| formula | case | theory | remark | log10 of the rate constant in cm³ molecule⁻¹ s⁻¹ (100 °C, high-pressure limit) | log10 of the rate constant in cm³ molecule⁻¹ s⁻¹ (200 °C, high-pressure limit) | log10 of the rate constant in cm³ molecule⁻¹ s⁻¹ (300 °C, high-pressure limit) | log10 of the rate constant in cm³ molecule⁻¹ s⁻¹ (400 °C, high-pressure limit) |
|---|---|---|---|---|---|---|---|
| the gas-phase abstraction WCl5 + CH3 → WCl4 + CH3Cl | - | transition-state theory with Eckart tunneling on r2SCAN-D4//ωB97X-D3(BJ) | not checked against measurements; strong spin-orbit coupling is left out | -11.5 | -11.6 | -11.6 | -11.6 |
| the gas-phase reaction Mo(CO)5 + HOSiH2OSiH2OH → MoH(OSiH2OSiH2OH)(CO)5 | second reactant: a molecular model of a pair of neighbouring silanols; surface modeled: silica | transition-state theory with Eckart tunneling on ωB97M-V//ωB97X-D3(BJ) | not checked against measurements; a proton relay through the neighboring OH wasn't searched, and can be far lower | -24.7 | -22.8 | -21.5 | -20.6 |
| TaI5 + SiH2Cl2 → TaClI4 + SiH2ClI (gas-phase ligand exchange) | - | transition-state theory with Eckart tunneling on ωB97M-V//ωB97X-D3(BJ) | not checked against measurements | -25.2 | -23.1 | -21.7 | -20.7 |
| silylation channel of the gas-phase HfCl4 + SiH2Cl2 reaction leading to Hf(SiHCl2)Cl3 + HCl | - | transition-state theory with Eckart tunneling on CCSD(T)//ωB97X-D3(BJ) | not checked against measurements; its basis overbinds saddles with such heavy atoms, so the barrier is probably too low | -42.3 | -36.4 | -32.5 | -29.7 |
| gas-phase reaction H2O + SiH(NH2)3 → H2 + Si(OH)(NH2)3 | second reactant: a molecular model of a hydride on nitride; surface modeled: silicon nitride | transition-state theory with Eckart tunneling on PW6B95-D3(BJ)//ωB97X-D3(BJ) | not checked against measurements | -30.9 | -27.3 | -25.0 | -23.3 |
| gas-phase abstraction pathway from SiHF3 + H to SiF3 + H2 | - | transition-state theory with Eckart tunneling on ωB97M-V//ωB97X-D3(BJ) | - | -14.5 | -13.6 | -13.0 | -12.6 |
| protonolysis reaction ZrF4(g) + N2H4(g) → Zr(NH2NH)F3(g) + HF(g) | - | transition-state theory with Eckart tunneling on PBE0-D3(BJ)//ωB97X-D3(BJ) | the same calculation in ωB97M-V missed its lab check on rates | -18.3 | -17.2 | -16.5 | -16.0 |
| vapor-phase CH3OH addition to WOF4 producing W(CH3O)(OH)F4 | - | transition-state theory with Eckart tunneling on ωB97M-V//ωB97X-D3(BJ) (ωB97X-V for some structures) | not checked against measurements; may be far slower at low pressure | -20.6 | -19.4 | -18.5 | -17.8 |